According to HSE06 on r²SCAN geometries, an O atom (bonded to 2 Ga and 1 Zn; 3.43 Å from the defect) at an O vacancy (charge +2; the missing O was bonded to 2 Ga and 1 Zn; nearest metals Ga at 2.3 Å, Ga at 2.8 Å, Zn at 3.4 Å and In at 4.0 Å) in low-density amorphous InGaZnO4 (5.24 g/cm³) (remark: such values missed their lab check; a learned potential made the glass) has a ¹⁷O NMR quadrupolar coupling parameter C_Q of 3.89 MHz.